La on Si's site near the interface of nitrided SiO2 on the polar faces of 4H-SiC, 2.9 Å into the 4H-SiC from interface 1, the Si face, (0001), of 4H-SiC against nitrided SiO2 by HISS (remark: one site in one model; a metastable level in HSE06) => position of the +2/+1 charge transition level relative to the valence-band maximum of 4H-SiC 0.82 eV, position of the +1/0 charge transition level relative to the valence-band maximum of 4H-SiC 0.75 eV